Q: What does r²SCAN molecular dynamics give for the recoil ejection of SO2 from the surface of monolayer of MoS2, then modified (S replaced by 2 O: 5.7 per nm²) (recoil group: whole SO₂, direction: outward normal, S-O bonds to surface: 2, depth of group's S below highest atom: 0.71 Å, cell: 1.40 nm², temperature: 0 K) (remark: not checked against measurements)?
A: The est. post-escape outward K.E. of SO₃ (recoil energy 5.921 eV) is 2.83 eV.